Task: estimate the harmonic transition-state theory on optB88-vdW//rev-vdW-DF2 result for the reaction Ru(chd)(CO)3* + O* → Ru(chd)(CO)2* + CO2* on Ru(0001) precovered with 5.0 O per nm² (1.59 nm² cell, chd: 1,3-cyclohexadiene) (remark: the same calculation in rev-vdW-DF2 missed its lab check on clean surfaces' barriers; the barrier may be too low, as DFT didn't follow the whole path; DFT didn't follow the whole path; may be too fast, as any rise to the separated fragments isn't counted).
Answer: log10 k_fwd (s⁻¹ per site, unit coverages) at 200 °C -3.8, log10 k_fwd (s⁻¹ per site, unit coverages) at 300 °C -0.8 and log10 k_fwd (s⁻¹ per site, unit coverages) at 400 °C 1.3